Calculated properties

With DFT-r2SCAN, we obtain for P substituting for S (site 1 of 2) in Pb5S3Se2 (space group Fmmm) (1 in 9) a unit-cell edge length a of 6.052 Å, a b of 6.030 Å, a cell length c of 30.29 Å, an average distance from the impurity site to the 6 nearest atoms of 2.958 Å and a change in cell volume per atom of -0.692 %.
With DFT-r2SCAN, we obtain for Sn replacing Ga (Sn_Ga) in Mg2Cu3Ga (space group P6_3/mmc) (doped with 25% tin) a unit-cell edge length a of 5.064 Å, a cell length c of 8.046 Å, an average distance from the impurity site to the 6 nearest atoms of 2.619 Å and a change in cell volume per atom of 2.638 %.